Formula	Symmetry	System	Theory	Remark	Result
substitutional Cl at the O site in a-InGaZnO with In:Ga:Zn = 2:3:1	-	O site, original bond lengths Ga–O 1.86 Å, Zn–O 2.05 Å, In–O 2.10 and 2.30 Å	DD-PBE0	a learned potential made the glass; not checked against measurements; one site in one model	reaction energy for filling the oxygen vacancy with ½Cl2 (charge state 0 → +1, Fermi level at the CBM, negative if favorable) -0.46 eV; reaction energy for filling the oxygen vacancy with ½Cl2 (charge state +2 → +1, Fermi level at the CBM, negative if favorable) -0.64 eV
single Mo adatom on 1 ML pseudomorphic Ir/Cu(111)	-	-	r2SCAN+rVV10	the added element's arrangement is assumed	nearest-neighbor Ir distance at the lowest-energy site 2.34 Å; had at the global-minimum site (zero at the clean surface's outermost atom) 2.44 Å; net Bader charge at the lowest-energy adsorption site 0.79 e; abs(μ_spin) on the adatom (Hirshfeld, lowest site) 0.00 μB
wurtzite GaN	-	oxygen in an interstitial position (O_{i}), defect charge of -2	DFT-PBEsol	-	minimum principal value of the onsite force-constant tensor Φii of the oxygen atom 13.2 eV/Å²; middle eigenvalue of the on-site force-constant matrix of O 20.2 eV/Å²; on-site force constant of O along the stiffest direction 20.2 eV/Å²
Ti(NH3)Cp2 adsorbed on N/Ti-terminated TiN(100)	-	-	rev-vdW-DF2	-	net adsorbate charge (Bader partitioning of the electron density) 0.04 e; work function change upon adsorption at one adsorbate per 1.34 nm² -0.23 eV; highest harmonic vibrational frequency of the adsorbate 3435 cm⁻¹
H loss from cyclo[C(CHCH2)CHCHCHCH]* to the surface, giving cyclo[C(CHCH)CHCHCHCH]* + H*, on Ni(111)	-	-	r2SCAN+rVV10//rev-vdW-DF2	not checked against measurements	energy of reaction with all species adsorbed separately -0.03 eV
Si(100)-(2×1), with one Cl on each dimer atom	-	reaction Cl* + PH2(tBu) → PH(tBu)* + HCl (PH2(tBu) = (tert-butyl)phosphine), 1.18 nm² cell, gas at 10 Pa	transition-state theory on rev-vdW-DF2//r2SCAN+rVV10	this method missed its lab check on sticking probabilities; a higher saddle may lie on the way; the saddle may be that of another motion	log10(net TOF / s⁻¹) at 150 °C, without competing reactions -11.6; log10(net TOF / s⁻¹) at 250 °C, without competing reactions -9.7; log10(net TOF / s⁻¹) at 350 °C, without competing reactions -8.4; log10(net TOF / s⁻¹) at 450 °C, without competing reactions -7.4
bare Ir(111)	-	Al atom (bonded to 2 C and Cl, and to 3 Ir of the surface) of intact adsorbed AlMe2Cl, coverage 0.98 per nm²	r2SCAN ΔSCF on r2SCAN+rVV10 geometries	its lab check passed, but had no case like this; partly dissociated, with a bond stretched by over 18%; its calibration, in a metal, may not carry over	Al 2p3/2 binding energy (referenced to the Fermi level, calibrated to one measured line) 72.93 eV
AlN	#186	substitutional In on the Al site at the (11-20) prismatic stacking fault, shift vector 1/2[1-101], supercell charge 0	DFT-r2SCAN	not checked against measurements	E_seg at the site nearest the fault plane, negative for binding -0.249 eV
amorphous In-Ga-Zn oxide (In:Ga:Zn = 1:1:4)	-	Zn atom (bonded to 4 O; 3.47 Å from the defect) at an O vacancy (charge +2; the missing O was bonded to 1 In, 1 Ga and 1 Zn; nearest metals In at 2.2 Å, Zn at 2.3 Å, Ga at 2.8 Å, Zn at 3.1 Å and Zn at 3.4 Å)	DFT-r2SCAN	not checked against measurements; a learned potential made the glass; without the cell's charged background, about 0.2 eV higher per unit of positive charge; with the core hole its sign may differ	Zn 1s BE shift (initial state only) vs. mean Zn BE of the defect-free film 0.23 eV; initial-state Zn 1s core-level binding energy shift relative to the same atom in the defect-free structure 0.10 eV
a-InGaZnO4 at a low density of 5.24 g/cm³	-	O atom (bonded to 2 In and 1 Ga at 1.83 to 2.19 Å), melt-quench model no. 1, without defects	LAK on r2SCAN geometries	such values missed their lab check; a learned potential made the glass	¹⁷O NMR quadrupolar coupling parameter C_Q 4.54 MHz
gaseous SiCl2I2	-	name: dichlorodiiodosilane	B2GP-PLYP-D3(BJ)//ωB97X-D3(BJ)	-	IP_vert 9.60 eV; adiabatic IP 9.37 eV
alpha-quartz SiO2	P3221	Mg on Si's site next to Mg on Si's site, charge -2, atom: O with 1 O at 1.50 Å and 2 Mg at 1.99 to 2.03 Å, 1.7 Å from the defect	DFT-r2SCAN	-	ground-state Bader charge of O -0.74 e; defect-induced change in the Bader charge on oxygen 0.88 e